Calculated properties

Re diffusion in fcc Ir (bulk); DFT (r2SCAN) (remark: this method missed its lab check; not relaxed in its magnetic state); Re–V pair migration energy (Ir sites) 3.38 eV